DFT results

Formula, Symmetry, Functional, θD^el [K]
ordered Ga₀.₂Al₀.₈P₀.₂As₀.₈, "Imm2, #44", PET-OMAD-S (machine-learned potential), 367.8
Pd1 Pt1 Ti10, "C2/m, #12", PBEsol, 312.6